First-principles data

When Nb₃O₇F (Pnma, orthorhombic) is calculated with r2SCAN meta-GGA, the electrons per atom (filled shells, Nb 4d) is 2.5, the band centre from the valence band top (filled shells, Nb 4d) is -3.52 eV, the electrons per atom (filled shells, O 2p) is 4.8, the band centre from the valence band top (filled shells, O 2p) is -2.21 eV, the electrons per atom (filled shells, F 2p) is 5.6 and the band centre from the valence band top (filled shells, F 2p) is -3.25 eV.
We ran r2SCAN meta-GGA on Li₂BiIrO₆ (R3, rhombohedral) and found that its electrons per atom (filled shells, O 2p) is 4.9 and its band centre from the valence band top (filled shells, O 2p) is -3.49 eV.
When TaCr₄Al (F-43m, cubic) is calculated with r2SCAN meta-GGA, the electrons per atom (filled shells, Ta 5d) is 4.1, the band centre from the Fermi level (filled shells, Ta 5d) is -2.10 eV, the electrons per atom (filled shells, Cr 3d) is 5.2, the band centre from the Fermi level (filled shells, Cr 3d) is -1.99 eV, the electrons per atom (filled shells, Al 3p) is 2.3 and the band centre from the Fermi level (filled shells, Al 3p) is -3.37 eV.
We ran r2SCAN meta-GGA on LaCrZr₂N₄ (Cmcm, orthorhombic) and found that its electrons per atom (filled shells, La 5d) is 1.6, its band centre from the Fermi level (filled shells, La 5d) is -3.92 eV, its electrons per atom (filled shells, La 4f) is 0.3, its band centre from the Fermi level (filled shells, La 4f) is -2.58 eV, its electrons per atom (filled shells, Cr 3d) is 4.5 and its band centre from the Fermi level (filled shells, Cr 3d) is -3.31 eV.
When Ra₂CdGe₂O₇ (P-42₁m, tetragonal) is calculated with r2SCAN meta-GGA, the electrons per atom (filled shells, O 2p) is 5.2 and the band centre from the valence band top (filled shells, O 2p) is -1.61 eV.
When Ba₃Zn₄Ge₄ (Immm, orthorhombic) is calculated with r2SCAN meta-GGA, the electrons per atom (filled shells, Ba 5p) is 6.0, the band centre from the Fermi level (filled shells, Ba 5p) is -13.68 eV, the electrons per atom (filled shells, Zn 3d) is 10, the band centre from the Fermi level (filled shells, Zn 3d) is -7.56 eV, the electrons per atom (filled shells, Ge 4s) is 1.7 and the band centre from the Fermi level (filled shells, Ge 4s) is -8.40 eV.
When Ba₂AuS₃ (Immm, orthorhombic) is calculated with r2SCAN+rVV10, the electrons per atom (filled shells, Ba 5p) is 6.0, the band centre from the Fermi level (filled shells, Ba 5p) is -13.19 eV, the electrons per atom (filled shells, Au 5d) is 9.3, the band centre from the Fermi level (filled shells, Au 5d) is -4.88 eV, the electrons per atom (filled shells, S 3p) is 5.2 and the band centre from the Fermi level (filled shells, S 3p) is -2.97 eV.
We ran r2SCAN+U on Mn₃SnO₈ (P2, monoclinic) and found that its electrons per atom (filled shells, O 2p) is 4.9 and its band centre from the valence band top (filled shells, O 2p) is -2.93 eV.
We ran r2SCAN meta-GGA on CaAu4Al8Si (P4mm) and found that its electrons per atom (filled shells, Au 5d) is 9.5, its band centre from the Fermi level (filled shells, Au 5d) is -6.24 eV, its electrons per atom (filled shells, Al 3p) is 2.2, its band centre from the Fermi level (filled shells, Al 3p) is -3.91 eV, its electrons per atom (filled shells, Si 3p) is 3.4 and its band centre from the Fermi level (filled shells, Si 3p) is -3.42 eV.
We ran r2SCAN+U on Sr₄MgFe₃O₁₂ (Im-3m, cubic) and found that its electrons per atom (filled shells, Fe 3d) is 5.6, its band centre from the Fermi level (filled shells, Fe 3d) is -5.63 eV, its electrons per atom (filled shells, O 2p) is 5.1 and its band centre from the Fermi level (filled shells, O 2p) is -2.28 eV.
When Ta2Cr3Ge (R-3m) is calculated with r2SCAN meta-GGA, the electrons per atom (filled shells, Ta 5d) is 4.0, the band centre from the Fermi level (filled shells, Ta 5d) is -2.31 eV, the electrons per atom (filled shells, Cr 3d) is 5.2, the band centre from the Fermi level (filled shells, Cr 3d) is -2.10 eV, the electrons per atom (filled shells, Ge 4s) is 1.2 and the band centre from the Fermi level (filled shells, Ge 4s) is -10.24 eV.
We ran r2SCAN meta-GGA on Ba₂AgAu₃Ge₄ (P-4m2, tetragonal) and found that its electrons per atom (filled shells, Ge 4s) is 1.7, its band centre from the Fermi level (filled shells, Ge 4s) is -8.23 eV, its electrons per atom (filled shells, Ge 4p) is 3.2 and its band centre from the Fermi level (filled shells, Ge 4p) is -2.78 eV.
We ran r2SCAN meta-GGA on ScTiCo2 (P4/mmm) and found that its electrons per atom (filled shells, Sc 3d) is 2.1, its band centre from the Fermi level (filled shells, Sc 3d) is -2.15 eV, its electrons per atom (filled shells, Ti 3d) is 2.9, its band centre from the Fermi level (filled shells, Ti 3d) is -2.03 eV, its electrons per atom (filled shells, Co 3d) is 7.8 and its band centre from the Fermi level (filled shells, Co 3d) is -2.18 eV.
When CoZnGa (Pmmm, orthorhombic) is calculated with r2SCAN meta-GGA, the electrons per atom (filled shells, Ga 4p) is 2.5 and the band centre from the Fermi level (filled shells, Ga 4p) is -3.57 eV.
When Rb₄Sc₃USe₈ (R-3m, rhombohedral) is calculated with r2SCAN+rVV10, the electrons per atom (filled shells, Rb 4p) is 6.0, the band centre from the Fermi level (filled shells, Rb 4p) is -12.65 eV, the electrons per atom (filled shells, Sc 3d) is 1.6, the electrons per atom (filled shells, U 6d) is 2.2, the electrons per atom (filled shells, U 5f) is 3.1 and the band centre from the Fermi level (filled shells, U 5f) is -0.71 eV.
When Na₂LaHgF₈ (P-1, triclinic) is calculated with r2SCAN meta-GGA, the electrons per atom (filled shells, F 2p) is 5.6 and the band centre from the valence band top (filled shells, F 2p) is -1.72 eV.
We ran r2SCAN meta-GGA on LaCu₂Ga₂ (P4/nmm, tetragonal) and found that its electrons per atom (filled shells, Ga 4s) is 1.2, its band centre from the Fermi level (filled shells, Ga 4s) is -6.28 eV, its electrons per atom (filled shells, Ga 4p) is 2.4 and its band centre from the Fermi level (filled shells, Ga 4p) is -2.46 eV.
We ran r2SCAN meta-GGA on La3Rh2PdIn3 (P-62m) and found that its electrons per atom (filled shells, La 5d) is 2.1, its band centre from the Fermi level (filled shells, La 5d) is -2.22 eV, its electrons per atom (filled shells, La 4f) is 0.2, its band centre from the Fermi level (filled shells, La 4f) is -1.56 eV, its electrons per atom (filled shells, Rh 4d) is 8.4 and its band centre from the Fermi level (filled shells, Rh 4d) is -2.09 eV.
We ran r2SCAN meta-GGA on Y₂Pd₄CuAs₃ (P-4m2, tetragonal) and found that its electrons per atom (filled shells, Y 4d) is 2.0, its band centre from the Fermi level (filled shells, Y 4d) is -2.70 eV, its electrons per atom (filled shells, Pd 4d) is 9.2, its band centre from the Fermi level (filled shells, Pd 4d) is -3.64 eV, its electrons per atom (filled shells, Cu 3d) is 9.8 and its band centre from the Fermi level (filled shells, Cu 3d) is -2.62 eV.
When FeRh5Ga6 (Immm) is calculated with r2SCAN meta-GGA, the electrons per atom (filled shells, Ga 4p) is 2.1 and the band centre from the Fermi level (filled shells, Ga 4p) is -4.66 eV.
When La3Al3Ge2 (Cmcm) is calculated with r2SCAN meta-GGA, the electrons per atom (filled shells, Ge 4s) is 1.2, the band centre from the Fermi level (filled shells, Ge 4s) is -9.05 eV, the electrons per atom (filled shells, Ge 4p) is 2.9 and the band centre from the Fermi level (filled shells, Ge 4p) is -2.84 eV.
We ran r2SCAN meta-GGA on CuMnIn₄S₈ (R3m, rhombohedral) and found that its electrons per atom (filled shells, In 5p) is 1.5, its electrons per atom (filled shells, S 3p) is 4.7 and its band centre from the Fermi level (filled shells, S 3p) is -3.23 eV.
When Y₂Pd₃AuSi₄ (P-4m2, tetragonal) is calculated with r2SCAN meta-GGA, the electrons per atom (filled shells, Si 3p) is 3.0 and the band centre from the Fermi level (filled shells, Si 3p) is -3.76 eV.
We ran r2SCAN+rVV10 on barium diselenide (C2/c, monoclinic) and found that its electrons per atom (filled shells, Ba 5p) is 6.0, its band centre from the valence band top (filled shells, Ba 5p) is -12.36 eV, its electrons per atom (filled shells, Se 4p) is 4.8 and its band centre from the valence band top (filled shells, Se 4p) is -2.00 eV.